Simulation summary

r²SCAN run on Sr4NiRh2C5 (C2/m) finished: mean net atomic charge of Sr from Bader analysis = 1.43 e, mean net atomic charge of Ni from Bader analysis = 0.01 e, mean net atomic charge of Rh from Bader analysis = -0.57 e, mean net atomic charge of C from Bader analysis = -0.92 e